ScCoH3 [Cmcm]; r2SCAN meta-GGA; DOS effective mass md* of the conduction band: 1.2 mₑ; effective density of states for electrons at room temperature: 3.4e+19 per cm³; energy separation to the next conduction band of the same spin: 0.00 eV; hole effective mass: 1.9 mₑ; valence band DOS mass: 3.1 mₑ; VB effective density of states at room temperature: 1.4e+20 per cm³
KAg3Mn(CN)6 [P312]; r2SCAN meta-GGA; DOS effective mass md* of the conduction band: 0.76 mₑ; effective density of states for electrons at room temperature: 1.6e+19 per cm³; energy separation to the next conduction band of the same spin: 0.00 eV; hole effective mass: 12 mₑ; valence band DOS mass: 8.9 mₑ; VB effective density of states at room temperature: 6.7e+20 per cm³
Sm3CuSiS7 [P6_3]; r2SCAN meta-GGA; DOS effective mass md* of the conduction band: 1.3 mₑ; effective density of states for electrons at room temperature: 3.5e+19 per cm³; energy separation to the next conduction band: 0.56 eV; hole effective mass: 1.7 mₑ; valence band DOS mass: 2.8 mₑ; VB effective density of states at room temperature: 1.2e+20 per cm³
TlBaVO4 [Pnma]; r2SCAN meta-GGA; DOS effective mass md* of the conduction band: 4.2 mₑ; effective density of states for electrons at room temperature: 2.2e+20 per cm³; energy separation to the next conduction band: 0.00 eV; hole effective mass: 1.6 mₑ; valence band DOS mass: 2.6 mₑ; VB effective density of states at room temperature: 1.1e+20 per cm³
Rb2AcNpO6 [Fm-3m]; r2SCAN meta-GGA; DOS effective mass md* of the conduction band: 47 mₑ; effective density of states for electrons at room temperature: 8.2e+21 per cm³; energy separation to the next conduction band: 0.84 eV; hole effective mass: 1.3 mₑ; valence band DOS mass: 3.1 mₑ; VB effective density of states at room temperature: 1.4e+20 per cm³
Zn2PdF6 [P-31m]; r2SCAN meta-GGA; DOS effective mass md* of the conduction band: 26 mₑ; effective density of states for electrons at room temperature: 3.4e+21 per cm³; energy separation to the next conduction band of the same spin: 0.03 eV; hole effective mass: 9.0 mₑ; valence band DOS mass: 12 mₑ; VB effective density of states at room temperature: 9.8e+20 per cm³
C3H10N10O2 [P-1]; r²SCAN+rVV10; DOS effective mass md* of the conduction band: 10 mₑ; effective density of states for electrons at room temperature: 8.2e+20 per cm³; energy separation to the next conduction band: 0.03 eV; hole effective mass: 12 mₑ; valence band DOS mass: 8.1 mₑ; VB effective density of states at room temperature: 5.8e+20 per cm³
BiSF [P3m1]; r²SCAN+rVV10; DOS effective mass md* of the conduction band: 0.43 mₑ; effective density of states for electrons at room temperature: 7e+18 per cm³; energy separation to the next conduction band: 2.17 eV; hole effective mass: 0.99 mₑ; valence band DOS mass: 2.7 mₑ; VB effective density of states at room temperature: 1.1e+20 per cm³
TlHgUCl6 [P-31c]; r²SCAN+rVV10; DOS effective mass md* of the conduction band: 17 mₑ; effective density of states for electrons at room temperature: 1.8e+21 per cm³; energy separation to the next conduction band of the same spin: 0.00 eV; hole effective mass: 4.4 mₑ; valence band DOS mass: 4.1 mₑ; VB effective density of states at room temperature: 2.1e+20 per cm³
perovskite SrHfS3 [Pnma]; r2SCAN meta-GGA; DOS effective mass md* of the conduction band: 1.0 mₑ; effective density of states for electrons at room temperature: 2.6e+19 per cm³; energy separation to the next conduction band: 0.00 eV; hole effective mass: 0.68 mₑ; valence band DOS mass: 0.81 mₑ; VB effective density of states at room temperature: 1.8e+19 per cm³
In6ReO12 [R-3]; r2SCAN meta-GGA; DOS effective mass md* of the conduction band: 7.8 mₑ; effective density of states for electrons at room temperature: 5.5e+20 per cm³; energy separation to the next conduction band of the same spin: 0.00 eV; hole effective mass: 13 mₑ; valence band DOS mass: 9.7 mₑ; VB effective density of states at room temperature: 7.6e+20 per cm³
RbBiCrI6 [C2]; r²SCAN+U+rVV10; DOS effective mass md* of the conduction band: 5.4 mₑ; effective density of states for electrons at room temperature: 3.1e+20 per cm³; energy separation to the next conduction band of the same spin: 0.81 eV; valence band DOS mass: 13 mₑ; VB effective density of states at room temperature: 1.1e+21 per cm³; valence-band separation Ev1 − Ev2 within the VBM spin channel: 0.79 eV
Ba2MgFe2B2P4O18 [P1]; r²SCAN+U; DOS effective mass md* of the conduction band: 16 mₑ; effective density of states for electrons at room temperature: 1.7e+21 per cm³; energy separation to the next conduction band of the same spin: 0.49 eV; energy separation to the opposite-spin conduction band minimum: 0.43 eV; valence band DOS mass: 13 mₑ; VB effective density of states at room temperature: 1.1e+21 per cm³
PbCd2Ni6Te3O18 [P6_3/m]; r²SCAN+U; DOS effective mass md* of the conduction band: 0.67 mₑ; effective density of states for electrons at room temperature: 1.4e+19 per cm³; energy separation to the next conduction band of the same spin: 0.75 eV; hole effective mass: 11 mₑ; valence band DOS mass: 14 mₑ; VB effective density of states at room temperature: 1.4e+21 per cm³
CsIn2TiCl6 [C2/m]; r²SCAN+U+rVV10; DOS effective mass md* of the conduction band: 10 mₑ; effective density of states for electrons at room temperature: 8.4e+20 per cm³; energy separation to the next conduction band of the same spin: 0.00 eV; hole effective mass: 4.3 mₑ; valence band DOS mass: 5.9 mₑ; VB effective density of states at room temperature: 3.6e+20 per cm³
Cs4Ag2SbP [Amm2]; r²SCAN+rVV10; DOS effective mass md* of the conduction band: 0.71 mₑ; effective density of states for electrons at room temperature: 1.5e+19 per cm³; energy separation to the next conduction band: 0.38 eV; hole effective mass: 1.8 mₑ; valence band DOS mass: 1.7 mₑ; VB effective density of states at room temperature: 5.6e+19 per cm³
Ca2FeAl2Si3O13 [P21/m]; r²SCAN+U; DOS effective mass md* of the conduction band: 12 mₑ; effective density of states for electrons at room temperature: 1e+21 per cm³; energy separation to the next conduction band of the same spin: 0.10 eV; hole effective mass: 41 mₑ; valence band DOS mass: 9.6 mₑ; VB effective density of states at room temperature: 7.5e+20 per cm³
C14H11N2O11Tb [P-1]; r²SCAN+rVV10; DOS effective mass md* of the conduction band: 5.7 mₑ; effective density of states for electrons at room temperature: 3.4e+20 per cm³; energy separation to the next conduction band: 0.13 eV; hole effective mass: 45 mₑ; valence band DOS mass: 16 mₑ; VB effective density of states at room temperature: 1.5e+21 per cm³
KCd2AcF8 [I-4m2]; r2SCAN meta-GGA; DOS effective mass md* of the conduction band: 0.53 mₑ; effective density of states for electrons at room temperature: 9.6e+18 per cm³; energy separation to the next conduction band: 3.10 eV; hole effective mass: 5.1 mₑ; valence band DOS mass: 13 mₑ; VB effective density of states at room temperature: 1.1e+21 per cm³
Na2NiPuO6 [P2_1/c]; r²SCAN+U; DOS effective mass md* of the conduction band: 9.8 mₑ; effective density of states for electrons at room temperature: 7.7e+20 per cm³; energy separation to the next conduction band of the same spin: 0.00 eV; energy separation to the opposite-spin conduction band minimum: 1.15 eV; hole effective mass: 1.9 mₑ; valence band DOS mass: 1.4 mₑ
Ba2OF2 [Ibam]; r2SCAN meta-GGA; DOS effective mass md* of the conduction band: 0.58 mₑ; effective density of states for electrons at room temperature: 1.1e+19 per cm³; energy separation to the next conduction band: 1.12 eV; hole effective mass: 6.4 mₑ; valence band DOS mass: 6.6 mₑ; VB effective density of states at room temperature: 4.3e+20 per cm³
K2GeTe3O12 [R-3m]; r2SCAN meta-GGA; DOS effective mass md* of the conduction band: 0.30 mₑ; effective density of states for electrons at room temperature: 4.1e+18 per cm³; energy separation to the next conduction band: 4.02 eV; hole effective mass: 3.2 mₑ; valence band DOS mass: 7.9 mₑ; VB effective density of states at room temperature: 5.6e+20 per cm³
Ca5Al2Si2N8 [Pbcn]; r2SCAN meta-GGA; DOS effective mass md* of the conduction band: 1.3 mₑ; effective density of states for electrons at room temperature: 3.9e+19 per cm³; energy separation to the next conduction band: 0.00 eV; hole effective mass: 1.5 mₑ; valence band DOS mass: 2.2 mₑ; VB effective density of states at room temperature: 8.4e+19 per cm³
NiFeSe4 [P2_1/c]; r2SCAN meta-GGA; DOS effective mass md* of the conduction band: 0.53 mₑ; effective density of states for electrons at room temperature: 9.7e+18 per cm³; energy separation to the next conduction band of the same spin: 0.38 eV; hole effective mass: 1.9 mₑ; valence band DOS mass: 5.4 mₑ; VB effective density of states at room temperature: 3.2e+20 per cm³
CaCuV2O7 [P2/c]; r2SCAN meta-GGA; DOS effective mass md* of the conduction band: 6.8 mₑ; effective density of states for electrons at room temperature: 4.5e+20 per cm³; energy separation to the next conduction band of the same spin: 0.05 eV; hole effective mass: 43 mₑ; valence band DOS mass: 16 mₑ; VB effective density of states at room temperature: 1.6e+21 per cm³
lead monotelluride (PbTe) [P6_3/mmc]; r²SCAN+rVV10; DOS effective mass md* of the conduction band: 0.97 mₑ; effective density of states for electrons at room temperature: 2.4e+19 per cm³; energy separation to the next conduction band: 0.00 eV; hole effective mass: 0.24 mₑ; valence band DOS mass: 0.44 mₑ; VB effective density of states at room temperature: 7.4e+18 per cm³ [measured: PbTe (halite, Fm-3m): hole mass 0.14 m_e (density-of-states)]
C10H10F2N2O4 [P2_1]; r²SCAN+rVV10; DOS effective mass md* of the conduction band: 12 mₑ; effective density of states for electrons at room temperature: 9.8e+20 per cm³; energy separation to the next conduction band: 0.12 eV; hole effective mass: 27 mₑ; valence band DOS mass: 21 mₑ; VB effective density of states at room temperature: 2.5e+21 per cm³
CsCdNpS3 [Cmcm]; r²SCAN+rVV10; DOS effective mass md* of the conduction band: 0.85 mₑ; effective density of states for electrons at room temperature: 2e+19 per cm³; energy separation to the next conduction band of the same spin: 0.02 eV; hole effective mass: 1.6 mₑ; valence band DOS mass: 6.0 mₑ; VB effective density of states at room temperature: 3.7e+20 per cm³
BaGaPaO5 [C2/c]; r2SCAN meta-GGA; DOS effective mass md* of the conduction band: 22 mₑ; effective density of states for electrons at room temperature: 2.5e+21 per cm³; energy separation to the next conduction band: 0.00 eV; hole effective mass: 2.4 mₑ; valence band DOS mass: 3.8 mₑ; VB effective density of states at room temperature: 1.9e+20 per cm³
FeRhF6 [R-3]; r²SCAN+U; DOS effective mass md* of the conduction band: 5.0 mₑ; effective density of states for electrons at room temperature: 2.8e+20 per cm³; energy separation to the next conduction band of the same spin: 0.00 eV; energy separation to the opposite-spin conduction band minimum: 0.98 eV; hole effective mass: 8.6 mₑ; valence band DOS mass: 17 mₑ
CsLiCeSe3 [P2_1/m]; r²SCAN+rVV10; DOS effective mass md* of the conduction band: 26 mₑ; effective density of states for electrons at room temperature: 3.3e+21 per cm³; energy separation to the next conduction band: 0.00 eV; hole effective mass: 5.1 mₑ; valence band DOS mass: 5.7 mₑ; VB effective density of states at room temperature: 3.5e+20 per cm³
Na2YInO4 [P2/m]; r2SCAN meta-GGA; DOS effective mass md* of the conduction band: 0.35 mₑ; effective density of states for electrons at room temperature: 5.3e+18 per cm³; energy separation to the next conduction band: 2.57 eV; hole effective mass: 4.2 mₑ; valence band DOS mass: 12 mₑ; VB effective density of states at room temperature: 1e+21 per cm³